Relaxed structures from a DFT study of N on As's site at the B core of the 90° Shockley partial in BAs (F-43m)

They can include metastable forms and reference structures, such as a clean host or a free molecule. Learned potentials proposed many of the starting structures, and made any amorphous part.

The defect in the dipole's cell (As287B288N, charge +2), relaxed in r2SCAN:
576
Lattice="16.5858 -16.6472 0.0114 18.557 16.6472 -0.0169 0 0 13.5337" pbc="T T T"
As 13.289 -11.439 0.017
As 19.166 -11.432 0.007
B 15.243 -10.739 0.018
As 9.282 -8.672 0.017
As 15.205 -8.654 0.014
B 17.164 -7.969 0.013
As 17.181 -5.89 0.012
As 22.986 -5.921 0.003
B 24.932 -5.266 0.019
B 7.258 -5.153 0.003
B 13.263 -5.174 0.009
B 19.144 -5.208 0.01
As 24.964 -3.213 0.029
As 13.341 -3.083 0.008
As 19.224 -3.131 0.01
B 21.195 -2.451 0.001
B 3.221 -2.421 0.019
B 15.353 -2.416 0.01
As 15.569 -0.338 0.021
B 17.554 0.35 0.005
B 0.993 0.354 0.028
As 17.788 2.424 0.009
As 30 2.378 0.017
As 12.039 2.552 0.012
B 25.824 3.016 0.037
B 19.778 3.119 0.006
B 31.944 3.128 0.011
B 13.982 3.174 0.003
As 25.849 5.137 0.017
As 14.072 5.226 0.007
As 19.889 5.196 0.006
B 27.84 5.849 0.006
B 16.017 5.9 0.005
B 21.872 5.878 0.009
As 10.249 7.975 -0.007
As 16.053 7.963 0.005
As 21.908 7.967 0.006
B 12.19 8.632 0.014
B 17.995 8.66 0.003
B 23.877 8.661 0.01
As 12.182 10.673 0.031
As 17.978 10.734 0.001
As 23.862 10.763 0.001
B 14.105 11.37 -0.004
B 19.917 11.435 0.001
As 19.841 13.514 -0.001
B 15.943 14.178 -0.007
B 26.906 -2.585 0.108
As 2.99 -0.331 0.058
B 6.736 0.402 0.065
B 11.595 0.565 0.287
As 27.214 -0.588 0.414
B 9.937 0.562 0.977
As 29.493 -0.557 1.544
As 9.316 2.541 1.536
B 10.278 -5.118 1.648
As 10.302 -2.994 1.585
B 7.365 5.961 1.645
As 14.425 -14.211 1.706
B 16.362 -13.501 1.704
As 16.246 -11.428 1.705
As 22.045 -11.408 1.687
B 12.26 -10.78 1.708
B 18.185 -10.739 1.703
As 12.238 -8.666 1.7
As 18.143 -8.665 1.7
As 23.932 -8.653 1.679
B 8.289 -7.956 1.707
B 14.214 -7.969 1.707
B 20.089 -7.985 1.693
B 25.875 -8.009 1.696
As 25.873 -5.978 1.705
As 14.231 -5.872 1.706
As 20.1 -5.912 1.696
As 8.289 -5.825 1.693
B 16.213 -5.197 1.706
B 22.045 -5.224 1.696
As 22.111 -3.155 1.697
As 4.245 -3.096 1.714
As 16.294 -3.113 1.709
B 29.702 -2.584 1.697
B 24.063 -2.496 1.714
B 6.201 -2.356 1.722
B 12.381 -2.351 1.682
B 18.284 -2.431 1.702
As 18.478 -0.354 1.692
As 24.236 -0.41 1.682
B 20.48 0.341 1.668
B 33.236 0.348 1.683
B 14.687 0.364 1.726
As 14.887 2.442 1.699
As 20.738 2.412 1.691
As 3.65 2.455 1.699
B 28.877 2.985 1.706
B 16.852 3.124 1.7
B 22.777 3.077 1.693
B 5.524 3.19 1.653
B 11.17 3.296 1.686
As 28.83 5.125 1.696
As 16.963 5.199 1.697
As 22.857 5.17 1.697
As 11.2 5.304 1.693
B 24.859 5.837 1.717
B 13.138 5.928 1.698
B 18.925 5.891 1.697
As 13.157 7.969 1.705
As 18.966 7.969 1.696
As 24.878 7.961 1.702
B 15.09 8.652 1.697
B 20.925 8.665 1.696
As 15.073 10.71 1.697
As 20.912 10.751 1.694
B 16.996 11.418 1.693
B 22.866 11.462 1.695
As 16.921 13.488 1.686
B 18.834 14.202 1.689
As 18.621 16.295 1.694
B 27.804 -5.325 1.754
As 27.799 -3.295 1.798
As 12.722 -0.276 1.764
B 3.965 0.378 1.763
As 26.74 2.315 1.777
As 6.029 -0.259 1.854
B 26.193 0.283 1.94
As 9.839 -0.232 3.018
B 9.395 -2.299 3.288
As 32.283 -0.38 3.343
B 23.301 0.303 3.344
B 30.24 0.311 3.316
B 8.348 3.271 3.254
As 8.328 5.296 3.319
As 17.344 -14.202 3.405
B 19.257 -13.492 3.408
As 13.289 -11.445 3.398
As 19.157 -11.428 3.399
B 15.246 -10.746 3.399
B 21.079 -10.734 3.393
As 9.279 -8.674 3.398
As 15.208 -8.661 3.396
As 21.043 -8.676 3.391
B 17.168 -7.976 3.395
B 22.971 -7.988 3.378
B 11.25 -7.95 3.386
As 17.183 -5.896 3.394
As 22.972 -5.946 3.386
As 11.257 -5.828 3.367
B 24.914 -5.322 3.391
B 13.251 -5.159 3.397
B 19.146 -5.218 3.392
B 7.307 -5.104 3.396
As 24.928 -3.302 3.397
As 30.642 -3.209 3.407
As 13.308 -3.059 3.405
As 19.224 -3.138 3.39
As 7.295 -2.966 3.389
B 3.202 -2.429 3.399
B 15.337 -2.408 3.404
B 21.185 -2.449 3.386
As 21.347 -0.371 3.371
As 2.973 -0.336 3.412
As 15.548 -0.331 3.44
B 0.999 0.358 3.391
B 11.779 0.394 3.44
B 17.558 0.351 3.409
As 17.787 2.425 3.394
As 23.713 2.364 3.414
As 29.977 2.387 3.378
As 12.022 2.482 3.375
As 6.469 2.551 3.395
B 13.969 3.139 3.393
B 19.782 3.116 3.387
B 31.945 3.12 3.379
As 25.843 5.132 3.434
As 14.062 5.208 3.39
As 19.891 5.196 3.387
B 27.839 5.843 3.396
B 16.01 5.888 3.389
B 21.877 5.88 3.387
B 10.249 5.961 3.378
As 10.25 7.989 3.387
As 16.048 7.955 3.388
As 21.914 7.974 3.386
B 12.194 8.632 3.401
B 17.99 8.654 3.388
B 23.89 8.677 3.39
As 12.189 10.668 3.42
As 17.974 10.729 3.384
As 23.887 10.791 3.383
B 14.103 11.38 3.396
B 19.911 11.429 3.384
As 19.83 13.507 3.38
B 15.941 14.181 3.377
B 26.825 -2.597 3.507
B 25.813 3.01 3.478
B 6.917 0.558 3.68
As 26.512 -0.593 3.813
B 8.56 0.549 4.396
As 24.222 -0.568 4.929
As 9.183 2.517 4.933
As 10.29 -3.001 5.036
B 33.227 0.347 5.048
B 7.372 5.949 5.036
As 14.411 -14.214 5.096
B 16.355 -13.506 5.106
As 16.242 -11.433 5.096
As 22.042 -11.4 5.101
B 12.284 -10.747 5.089
B 18.181 -10.743 5.097
As 18.138 -8.67 5.091
As 23.935 -8.656 5.068
As 12.253 -8.649 5.079
B 8.287 -7.961 5.092
B 14.222 -7.96 5.086
B 20.083 -7.994 5.091
B 25.873 -7.995 5.088
As 25.873 -5.961 5.096
As 14.238 -5.869 5.083
As 20.091 -5.925 5.087
As 8.288 -5.834 5.086
B 27.808 -5.311 5.124
B 16.219 -5.196 5.085
B 22.031 -5.247 5.078
B 10.272 -5.123 5.064
As 22.08 -3.196 5.077
As 4.225 -3.114 5.085
As 16.303 -3.116 5.086
B 24.02 -2.582 5.074
B 29.661 -2.509 5.087
B 6.161 -2.36 5.081
B 18.291 -2.43 5.082
B 12.333 -2.349 5.118
As 18.489 -0.353 5.091
As 29.481 -0.412 5.054
B 20.469 0.346 5.072
B 3.845 0.375 5.12
B 14.566 0.37 5.147
As 14.867 2.44 5.099
As 20.726 2.418 5.083
As 3.646 2.462 5.099
B 16.845 3.119 5.088
B 22.746 3.098 5.084
B 28.958 3.089 5.096
B 5.528 3.208 5.13
B 11.117 3.171 5.063
As 11.172 5.233 5.065
As 16.959 5.196 5.083
As 22.847 5.183 5.084
As 28.88 5.179 5.083
B 13.117 5.894 5.082
B 18.924 5.886 5.08
B 24.845 5.86 5.101
As 13.146 7.947 5.088
As 18.965 7.965 5.079
As 24.872 7.97 5.087
B 15.085 8.634 5.08
B 20.924 8.658 5.079
As 15.074 10.692 5.078
As 20.907 10.743 5.075
B 16.995 11.416 5.076
B 22.859 11.448 5.075
As 16.925 13.491 5.071
B 18.841 14.203 5.073
As 18.634 16.297 5.061
As 27.797 -3.277 5.16
As 5.794 -0.279 5.165
As 12.486 -0.257 5.241
As 26.988 2.35 5.164
B 27.531 0.306 5.326
As 8.663 -0.269 6.399
B 9.142 -2.33 6.663
As 21.427 -0.379 6.728
As 32.357 -0.375 6.747
B 23.48 0.305 6.7
B 30.415 0.304 6.715
As 23.752 2.374 6.745
B 8.344 3.246 6.664
As 8.317 5.278 6.723
As 17.367 -14.203 6.813
B 19.306 -13.495 6.826
As 13.289 -11.439 6.784
As 19.167 -11.43 6.794
B 15.243 -10.738 6.787
B 21.092 -10.75 6.806
As 9.282 -8.672 6.784
As 15.205 -8.654 6.781
As 21.053 -8.676 6.792
B 11.255 -7.959 6.769
B 17.164 -7.969 6.781
B 22.979 -7.969 6.763
As 17.18 -5.89 6.779
As 22.986 -5.92 6.771
As 11.27 -5.846 6.751
B 24.932 -5.266 6.787
B 7.256 -5.157 6.781
B 13.262 -5.173 6.775
B 19.144 -5.208 6.776
As 24.964 -3.213 6.797
As 30.642 -3.226 6.762
As 7.188 -3.055 6.776
As 13.339 -3.082 6.776
As 19.224 -3.131 6.775
B 21.195 -2.451 6.767
B 3.22 -2.421 6.793
B 15.352 -2.416 6.777
As 2.988 -0.33 6.831
As 15.564 -0.338 6.792
B 17.551 0.349 6.772
B 0.992 0.355 6.802
B 6.738 0.393 6.835
As 17.786 2.423 6.777
As 30 2.378 6.783
As 12.023 2.551 6.808
B 25.824 3.016 6.802
B 19.777 3.118 6.774
B 31.944 3.129 6.778
B 13.971 3.174 6.788
As 25.849 5.137 6.783
As 14.068 5.225 6.779
As 19.888 5.195 6.774
B 27.84 5.849 6.772
B 10.243 5.936 6.755
B 16.014 5.899 6.775
B 21.871 5.877 6.776
As 10.249 7.971 6.762
As 16.051 7.962 6.774
As 21.907 7.966 6.773
B 12.188 8.63 6.782
B 17.993 8.659 6.771
B 23.876 8.66 6.778
As 12.181 10.672 6.798
As 17.977 10.733 6.769
As 23.861 10.76 6.771
B 14.104 11.369 6.763
B 19.917 11.435 6.769
As 19.84 13.513 6.769
B 15.942 14.177 6.759
B 26.906 -2.585 6.875
As 6.504 2.478 6.859
B 11.584 0.566 7.064
As 27.214 -0.588 7.18
B 9.925 0.558 7.756
As 29.492 -0.558 8.311
As 9.236 2.517 8.334
As 23.93 -8.649 8.447
B 10.279 -5.117 8.42
As 10.302 -2.994 8.359
As 24.237 -0.409 8.448
B 20.48 0.341 8.434
B 7.361 5.971 8.414
As 14.413 -14.213 8.477
B 16.344 -13.502 8.484
As 22.073 -11.451 8.515
As 16.241 -11.427 8.477
B 12.258 -10.78 8.475
B 18.179 -10.734 8.478
As 12.237 -8.666 8.466
As 18.14 -8.66 8.471
B 8.29 -7.959 8.476
B 14.212 -7.968 8.473
B 20.082 -7.968 8.47
B 25.872 -8.011 8.463
As 25.873 -5.98 8.473
As 14.23 -5.872 8.472
As 20.096 -5.902 8.466
As 8.291 -5.83 8.464
B 27.803 -5.326 8.52
B 16.213 -5.195 8.472
B 22.045 -5.221 8.463
As 22.111 -3.153 8.464
As 4.252 -3.082 8.488
As 16.294 -3.112 8.474
B 29.701 -2.585 8.463
B 24.063 -2.494 8.481
B 12.379 -2.352 8.451
B 18.283 -2.43 8.467
B 6.21 -2.317 8.517
As 18.478 -0.354 8.458
As 12.709 -0.277 8.539
B 33.232 0.347 8.45
B 3.957 0.378 8.537
B 14.679 0.363 8.496
As 26.739 2.316 8.543
As 14.886 2.441 8.472
As 20.74 2.412 8.457
As 3.725 2.452 8.545
B 28.874 2.985 8.471
B 16.852 3.124 8.469
B 22.778 3.077 8.459
B 11.111 3.284 8.484
As 28.829 5.124 8.462
As 16.962 5.198 8.465
As 22.858 5.17 8.464
As 11.184 5.291 8.465
B 24.859 5.837 8.484
B 13.126 5.92 8.469
B 18.925 5.891 8.465
As 13.151 7.962 8.473
As 18.967 7.97 8.463
As 24.878 7.96 8.47
B 15.085 8.648 8.466
B 20.927 8.667 8.463
As 15.07 10.706 8.464
As 20.915 10.755 8.462
B 16.993 11.415 8.46
B 22.872 11.47 8.463
As 16.918 13.485 8.453
B 18.83 14.199 8.457
As 18.616 16.291 8.463
As 27.798 -3.296 8.565
As 6.018 -0.188 8.639
B 26.193 0.283 8.706
B 5.699 3.09 8.772
As 9.805 -0.215 9.791
B 22.969 -7.982 10.144
As 11.257 -5.829 10.136
B 9.391 -2.288 10.061
As 21.348 -0.37 10.137
As 32.279 -0.384 10.11
B 23.302 0.304 10.111
B 30.237 0.311 10.083
As 29.969 2.386 10.144
As 12.008 2.481 10.145
B 31.932 3.119 10.145
B 8.018 3.178 10.056
As 8.269 5.253 10.082
B 10.213 5.919 10.144
As 19.827 13.504 10.147
B 15.937 14.177 10.143
As 17.335 -14.205 10.172
B 19.244 -13.498 10.176
As 13.284 -11.445 10.165
As 19.158 -11.428 10.166
B 15.24 -10.743 10.166
B 21.08 -10.717 10.16
As 9.28 -8.677 10.165
As 15.204 -8.658 10.163
As 21.039 -8.665 10.158
B 11.25 -7.951 10.154
B 17.163 -7.971 10.162
As 17.181 -5.893 10.16
As 22.972 -5.943 10.153
B 24.914 -5.321 10.158
B 13.252 -5.159 10.164
B 19.143 -5.208 10.159
B 7.309 -5.103 10.163
As 24.928 -3.3 10.164
As 30.638 -3.214 10.174
As 13.309 -3.061 10.172
As 19.223 -3.133 10.156
As 7.304 -2.96 10.157
B 3.195 -2.43 10.166
B 15.338 -2.409 10.171
B 21.185 -2.448 10.153
As 2.965 -0.344 10.177
As 15.548 -0.333 10.206
B 0.993 0.356 10.157
B 11.757 0.395 10.216
B 17.559 0.351 10.175
As 17.792 2.425 10.159
As 23.713 2.365 10.18
N 6.496 2.604 10.181
B 25.813 3.01 10.244
B 13.961 3.137 10.16
B 19.786 3.116 10.152
As 25.843 5.131 10.201
As 14.059 5.206 10.157
As 19.893 5.197 10.153
B 27.839 5.841 10.163
B 16.008 5.886 10.156
B 21.879 5.881 10.154
As 10.229 7.964 10.154
As 16.047 7.954 10.154
As 21.916 7.976 10.152
B 12.18 8.616 10.168
B 17.99 8.653 10.154
B 23.891 8.679 10.157
As 12.181 10.658 10.187
As 17.973 10.727 10.151
As 23.89 10.794 10.15
B 14.097 11.373 10.162
B 19.91 11.429 10.151
B 26.826 -2.597 10.273
B 6.862 0.887 10.423
As 26.513 -0.592 10.58
B 8.512 0.656 11.123
B 5.696 3.105 11.559
As 24.223 -0.567 11.695
As 9.134 2.563 11.684
As 22.07 -11.446 11.805
As 23.933 -8.651 11.833
As 12.252 -8.649 11.847
B 20.077 -7.979 11.849
B 22.03 -5.245 11.845
B 10.273 -5.122 11.831
As 22.08 -3.194 11.845
As 4.234 -3.096 11.845
As 10.292 -2.997 11.802
B 24.021 -2.581 11.841
B 6.173 -2.318 11.819
As 29.48 -0.412 11.822
B 20.47 0.346 11.838
B 33.224 0.346 11.813
As 20.728 2.419 11.849
As 3.711 2.454 11.793
B 16.851 3.119 11.849
B 11.091 3.187 11.808
As 11.168 5.238 11.829
As 16.962 5.197 11.848
B 13.115 5.896 11.846
B 18.927 5.888 11.846
B 7.368 5.96 11.795
As 18.967 7.967 11.845
B 15.083 8.634 11.845
B 20.927 8.662 11.845
As 15.073 10.691 11.844
As 20.911 10.749 11.841
B 16.993 11.414 11.842
B 22.866 11.46 11.841
As 16.923 13.489 11.837
B 18.838 14.199 11.838
As 18.631 16.292 11.826
As 14.398 -14.216 11.858
B 16.336 -13.508 11.86
As 16.236 -11.432 11.858
B 12.282 -10.748 11.857
B 18.176 -10.739 11.855
As 18.135 -8.666 11.854
B 8.288 -7.962 11.858
B 14.221 -7.96 11.853
B 25.87 -7.995 11.854
As 25.872 -5.962 11.861
As 14.238 -5.869 11.85
As 20.087 -5.916 11.851
As 8.29 -5.836 11.851
B 27.807 -5.311 11.89
B 16.218 -5.195 11.853
As 27.797 -3.277 11.926
As 16.304 -3.116 11.853
B 29.661 -2.509 11.854
B 18.291 -2.428 11.851
B 12.335 -2.349 11.884
As 18.491 -0.352 11.858
As 5.796 -0.21 11.896
B 3.834 0.374 11.877
B 14.568 0.369 11.91
As 26.987 2.35 11.933
As 14.876 2.439 11.857
B 22.747 3.099 11.851
B 28.956 3.088 11.864
As 22.848 5.184 11.851
As 28.879 5.178 11.851
B 24.846 5.86 11.868
As 13.144 7.946 11.854
As 24.873 7.97 11.853
As 12.488 -0.26 12.005
B 27.53 0.306 12.094
As 8.652 -0.239 13.143
B 9.142 -2.313 13.42
B 8.348 3.257 13.439
As 17.364 -14.204 13.537
B 19.301 -13.497 13.525
B 21.093 -10.753 13.518
As 21.053 -8.679 13.526
B 11.255 -7.96 13.536
B 22.979 -7.97 13.527
As 11.271 -5.847 13.517
As 30.642 -3.226 13.529
As 7.19 -3.048 13.523
As 21.427 -0.379 13.496
As 32.358 -0.375 13.515
B 23.48 0.305 13.467
B 30.416 0.304 13.483
As 23.751 2.374 13.513
As 6.503 2.48 13.462
As 8.317 5.287 13.484
B 10.246 5.941 13.521
